Computed values

At the SCAN level, Pb$_3$SiC$_2$ (P3m1, #156) shows a density of states N(E) averaged over approximately E$_F$ ± 0.2 eV of 0.289 states/eV per atom.